First-principles data

RbKPdSe$_2$ (Imm2, No. 44) | r2SCAN+rVV10 | energy of formation -1.0 eV per atom
La$_2$TiIr$_3$Si$_4$ (P$\bar{4}$m2, No. 115) | DFT (r2SCAN) | interband ε2 (3 eV) 11 | interband ε2 (5 eV) 8.2
Ca2Fe(BO3)2 (P-1) | r2SCAN+U shifted to the HSE06 gap | refractive index at long wavelengths 1.80 | electronic permittivity 3.23 | refractive index at 589 nm 1.82 | birefringence at long wavelengths 0.067 | birefringence at 589 nm 0.070 | Abbe number 47
La3NiAl4 (Pmmn) | DFT (r2SCAN) | electrons per atom (filled shells, La 5d) 2.2 | band centre from the Fermi level (filled shells, La 5d) -1.91 eV | electrons per atom (filled shells, La 4f) 0.2 | band centre from the Fermi level (filled shells, La 4f) -1.34 eV | electrons per atom (filled shells, Ni 3d) 8.8 | band centre from the Fermi level (filled shells, Ni 3d) -2.16 eV
Mn$_2$RhAuN (P4/mmm, No. 123) | DFT (r2SCAN) | states at the Fermi level 0.40 per eV per atom
C$_{10}$H$_{12}$N$_2$O$_5$ (P2$_1$, No. 4) | r2SCAN+rVV10 shifted to the HSE06 gap | refractive index at long wavelengths 1.68 | electronic permittivity 2.81 | refractive index at 589 nm 1.70 | birefringence at long wavelengths 0.131 | birefringence at 589 nm 0.148 | Abbe number 37
Ti3Ni4As4 (I-42m) | DFT (r2SCAN) | gap slope with pressure 0.7 meV/GPa | calculated gap slope with log volume -0.10 eV | calculated least direct gap slope with log volume -0.23 eV | hydrostatic bulk modulus 143 GPa
Er$_2$Fe$_3$Si$_5$ (P4/mnc, No. 128) | DFT (r2SCAN) (remark: 4f levels left out) | calculated band gap 0.0 eV [expt.: band gap = 0 eV (a metal, no gap)]
MgCoRh$_2$ (P4/mmm, No. 123) | DFT (r2SCAN) | electrons per atom (filled shells, Co 3d) 7.4 | band centre from the Fermi level (filled shells, Co 3d) -3.73 eV | electrons per atom (filled shells, Rh 4d) 8.6 | band centre from the Fermi level (filled shells, Rh 4d) -2.64 eV
Ti3Ni12Sn (P4/mmm) | DFT (r2SCAN) | volume 12 Å³ per atom
RbUI$_6$ (C2/m, No. 12) | r2SCAN+rVV10 | mean electron mass 4.30 electron masses
ordered Rb$_{2.5}$Li$_{0.5}$Bi (P6$_3$/mmc, No. 194) | r2SCAN+rVV10 | quadrupole coupling size (Bi) 31.4 MHz | highest NQR line (Bi) 5.23 MHz